First-principles data

formula	space group	theory	volume [Å^3/atom]
ordered Si1.5Ge1.5N4	C2	PBEsol	10.4
LaBiAl2O6	P4/mmm	MACE-MPA-0 (machine-learned potential)	11.1